First-principles data

We ran HSE06 ΔSCF on r²SCAN geometries on an O atom (neighbours Zn at 2.05 Å (which has 4 O), In at 2.10 Å (5 O), In at 2.22 Å (7 O), In at 2.24 Å (5 O); 3.9 Å from the defect) at an O vacancy holding one H (charge +1; as H on metal; the missing O was bonded to 4 In and 1 Zn; nearest metals Zn at 2.1 Å, In at 2.3 Å, In at 2.3 Å, In at 2.5 Å and In at 2.7 Å) in amorphous In-Zn-O with In:Zn = 2:1 (remark: not checked against measurements; a learned potential made the glass; without the cell's charged background, about 0.2 eV higher per unit of positive charge) and found that its O 1s XPS binding energy shift vs. the mean over O atoms in the defect-free film is 0.47 eV. When an interstitial lithium atom (Li_i) in w-indium nitride (Δμ_i = 0 for all elements, relative to the elemental phases) is calculated with hybrid DFT (HSE06) (remark: an unsure finite-size correction; a lower state may be missing; not checked against measurements), the energy of defect formation with the Fermi level at the gap centre is -1.28 eV, the lowest-formation-energy charge state at midgap is 1 e and the E_f(q = +1, E_F = E_VBM) is -1.61 eV.